Calculations on Co1 Ru1 Si3 W1 Zr3 in Pm with rSCAN (remark: doubtful: it includes the strain energy of another functional's geometry) yield a mixing energy relative to Zr₃WRu₂Si₃ and Zr₃WCo₂Si₃ in the Amm2 structure of -0.136 meV/atom.